{"formula": "CaAlGa2", "sg": "Cmcm", "xc": "r²SCAN", "volume per atom [Å^3/atom]": 20.1}